Calculated properties

## reaction RuCp2* + O* → Ru(Cp)* + cyclo[CH(O)CHCHCHCH]* on Ru(0001) precovered with 5.0 O per nm², 1.59 nm² surface supercell
harmonic transition-state theory on rev-vdW-DF2 results
remark: this method missed its lab check on clean surfaces' barriers; a lower path, on which other bonds change too, may exist; the barrier may be too low, as DFT didn't follow the whole path; only an estimate, as no saddle converged; may be too fast, as any rise to the separated fragments isn't counted
log10 of the forward rate coefficient in s⁻¹ per surface site at 200 °C, for unit coverages of the reactants: -7.3
log10 of the forward rate coefficient in s⁻¹ per surface site at 300 °C, for unit coverages of the reactants: -3.7
log10 of the forward rate coefficient in s⁻¹ per surface site at 400 °C, for unit coverages of the reactants: -1.3

## elementary step c-(CH(O)CHCHCHCHCH)* → C6H6* + O* over Mo(111)
harmonic transition-state theory on rev-vdW-DF2 results
remark: this method missed its lab check on barriers
log₁₀ of the forward rate constant k_f (s⁻¹) at 200 °C: 10.4
log₁₀ of the forward rate constant k_f (s⁻¹) at 300 °C: 10.9
log₁₀ of the forward rate constant k_f (s⁻¹) at 400 °C: 11.2
log10(k_rev/s⁻¹) at 300 °C, per site at unit coverages: -0.5